Calculated properties

Q: What does r2SCAN meta-GGA give for Sr3Mg4Ag4 (No. 71)?
A: The V_zz(Mg) is -0.54 ×10²¹ V/m², the Mg-site field-gradient asymmetry parameter is 0.21, the Mg NQCC (absolute value) is 2.58 MHz and the maximum magnesium nuclear quadrupole resonance (NQR) frequency is 0.768 MHz.

Task: estimate the r2SCAN meta-GGA result for Y3Mg3RhZn2 (No. 189).
Answer: V_zz(Y) -3.14 ×10²¹ V/m², Y-site field-gradient asymmetry parameter 0.23, V_zz(Mg) 0.70 ×10²¹ V/m², Mg-site field-gradient asymmetry parameter 0.25, Mg NQCC (absolute value) 3.35 MHz and maximum magnesium nuclear quadrupole resonance (NQR) frequency 0.994 MHz

Q: What does r2SCAN meta-GGA give for Rb2KAsO4 (I-42m)?
A: The V_zz(O) is 12.0 ×10²¹ V/m², the O-site field-gradient asymmetry parameter is 0.16, the O NQCC (absolute value) is 7.43 MHz and the maximum oxygen nuclear quadrupole resonance (NQR) frequency is 2.22 MHz.

Task: estimate the r2SCAN meta-GGA result for Ca2CoIr3 (No. 166).
Answer: V_zz(Ca) -0.53 ×10²¹ V/m², Ca-site field-gradient asymmetry parameter 0.00, Ca NQCC (absolute value) 0.524 MHz, maximum calcium nuclear quadrupole resonance (NQR) frequency 0.112 MHz, V_zz(Co) -6.17 ×10²¹ V/m² and Co-site field-gradient asymmetry parameter 0.00

Q: What does r2SCAN+U give for Li2FeSiO4 (Pmn21)?
A: The V_zz(Si) is 0.28 ×10²¹ V/m² and the Si-site field-gradient asymmetry parameter is 0.70.

Q: What does r2SCAN meta-GGA give for Sc6PdAl5 (No. 65)?
A: The V_zz(Pd) is -1.34 ×10²¹ V/m², the Pd-site field-gradient asymmetry parameter is 0.12, the Pd NQCC (absolute value) is 21.4 MHz and the maximum palladium nuclear quadrupole resonance (NQR) frequency is 6.41 MHz.

Q: What does r2SCAN meta-GGA give for Ba2SrGa2Sn2 (No. 71)?
A: The V_zz(Sn) is -10.4 ×10²¹ V/m² and the Sn-site field-gradient asymmetry parameter is 0.76.

Task: estimate the r2SCAN+rVV10 result for Fr2NaInBr6 (No. 225).
Answer: V_zz(Fr) 0.00 ×10²¹ V/m², V_zz(Na) 0.00 ×10²¹ V/m², V_zz(In) 0.00 ×10²¹ V/m², V_zz(Br) 26.0 ×10²¹ V/m², Br-site field-gradient asymmetry parameter 0.00 and Br NQCC (absolute value) 194 MHz

Task: estimate the r2SCAN meta-GGA result for PbZrO3 (No. 32).
Answer: V_zz(Pb) -32.0 ×10²¹ V/m², Pb-site field-gradient asymmetry parameter 0.25, V_zz(Zr) 3.67 ×10²¹ V/m², Zr-site field-gradient asymmetry parameter 0.52, Zr NQCC (absolute value) 15.6 MHz and maximum zirconium nuclear quadrupole resonance (NQR) frequency 4.47 MHz

Q: What does r2SCAN+rVV10 give for C14H12CuN2O10 (P-1)?
A: The V_zz(Cu) is -11.0 ×10²¹ V/m², the Cu-site field-gradient asymmetry parameter is 0.34, the Cu NQCC (absolute value) is 58.3 MHz and the maximum copper nuclear quadrupole resonance (NQR) frequency is 29.7 MHz.

Task: estimate the r2SCAN+rVV10 result for Sr3GeSe4 (No. 25).
Answer: V_zz(Ge) 4.91 ×10²¹ V/m², Ge-site field-gradient asymmetry parameter 0.00, Ge NQCC (absolute value) 23.2 MHz and maximum germanium nuclear quadrupole resonance (NQR) frequency 3.87 MHz

Task: estimate the r2SCAN meta-GGA result for Sc3Ir4Sn (No. 166).
Answer: V_zz(Sn) 1.30 ×10²¹ V/m² and Sn-site field-gradient asymmetry parameter 0.00